First-principles data

| Crystal | Space group | Theory | Median energy of the optical transitions [eV] |
|---|---|---|---|
| Cu3AgZn2Zr2Se8 | C2 | MN15 | 6.579 |